Computed values

| Compound | System | Method | Remark | Result |
|---|---|---|---|---|
| reaction Ir(EtCp)(cod)* → Ir(EtCp)* + cod* on Ir(111) | cod: 1,5-cyclooctadiene | optB88-vdW//rev-vdW-DF2 | this method puts whole depositions too far uphill | ΔE_rxn (species adsorbed separately) -2.02 eV |
| loss of the cyclic CCHCHCHCH ligand from adsorbed Ru(cyclo-CCHCHCHCH) to the Ru(0001) surface, leaving Ru* | - | RPBE//rev-vdW-DF2 | this method puts whole depositions too far uphill | ΔE_rxn (species adsorbed separately) 0.42 eV |
| clean (110) surface of tungsten | reaction SiMe2Cl2 → SiC2H6* + Cl* + Cl* (in which further bonds part too; SiMe2Cl2 = dichlorodimethylsilane), cell footprint 1.13 nm² | r2SCAN+rVV10 | not checked against measurements; other bonds change too | annealed-surface reaction energy, separated reactants to adsorbed products -3.67 eV |
| reaction Ti(N(CH3)2)(NH2)(Cp)* → Ti(HN(CH3)2)Cp(NH)* on N/Ti-terminated TiN(100) | - | r2SCAN+rVV10//rev-vdW-DF2 | this method puts whole depositions too far uphill | ΔE_rxn (species adsorbed separately) 1.25 eV |
| splitting of chemisorbed SiF₂N(CH₃)₂ into adsorbed SiFN(CH₃)₂ and a fluorine adatom on Si-terminated Mo₃Si(110) | - | RPBE//rev-vdW-DF2 | not checked against measurements | ΔE_rxn (species adsorbed separately) 0.41 eV |
| SiCl₃OCH(CH₃)₂* dissociation into SiCl₂OCH(CH₃)₂* and Cl* on the Si-terminated C49-TiSi₂(021) surface (a < c < b) | - | rev-vdW-DF2 | not checked against measurements | ΔE_rxn (species adsorbed separately) -1.17 eV |
| formation of MoCl₃* and HCl* from MoCl₄* and H* on Si-terminated MoSi₂(101̄1) (hexagonal phase) | - | r2SCAN+rVV10//rev-vdW-DF2 | this method puts whole depositions too far uphill; the surface itself rearranges | ΔE_rxn (species adsorbed separately) 0.70 eV |
| protonation of adsorbed acac by H₂O* to form Hacac* and OH* on Mo(111) | Hacac: acetylacetone (enol), acac: acetylacetonate | RPBE//rev-vdW-DF2 | not checked against measurements | ΔE_rxn (species adsorbed separately) 0.13 eV |